Computed values

crystal	system	theory	remark	result
O vacancy with added N near the amorphous Al2O3/amorphous InGa3Zn2O8 interface	0.3 Å into the amorphous InGa3Zn2O8 from interface 1	HISS	one site in one model; the glass itself may hold the carrier; the passivant doesn't stay bonded at the defect; a nearby site is lower; a lower state of another sort isn't counted; includes a wider rearrangement of the stack; an unsure charge correction; its depth differs with its charge; the same calculation in HSE06 missed its lab check	transition level above valence band of amorphous InGa3Zn2O8 (+5/+4) 0.82 eV
oxygen interstitial near the heterointerface of an amorphous HfO2 film on amorphous InGa3Zn2O8	0.7 Å into the amorphous HfO2 from interface 1, bonded to 2 O at charge +2, bonded to 2 Hf + 2 Zn at charge -2	r²SCAN	one site in one model; a metastable level in HSE06; the glass itself may hold the carrier; includes a wider rearrangement of the stack; the same calculation in HSE06 missed its lab check	transition level above valence band of amorphous InGa3Zn2O8 (-1/-2) 0.78 eV